WRb₂ClI₂Br₃ (Fmm2) by PBEsol (remark: doubtful: the cell and its end members may not have kept one structure) -> energy of mixing from Rb2WClBr5 and Rb2WClI5 in the I4mm structure 4.726 meV/atom